At the r²SCAN level, GaP3O9 (Cc, monoclinic) shows an electron density of states mass of 0.54 m_e, an effective density of conduction states at 300 K of 9.9e+18 per cm³, a distance to the next conduction band of 1.64 eV, a hole mass of 6.4 m_e, a hole density of states mass of 9.5 m_e and an effective density of valence states at 300 K of 7.3e+20 per cm³. At the r2SCAN+rVV10 level, Na2CaRuCl8 (P2/m, monoclinic) shows a nearest neighbours (Ru–Cl) of 2.31 Å, a nearest neighbours (Ca–Cl) of 2.61 Å and a nearest neighbours (Na–Cl) of 2.64 Å. At the r²SCAN level, Lu2Fe3Si5 (P4/mnc, tetragonal) shows a formation energy of -0.55 eV/atom. At the r²SCAN level, La2Mn3CuGe4 (P-4m2, tetragonal) shows a formation energy of -0.62 eV/atom.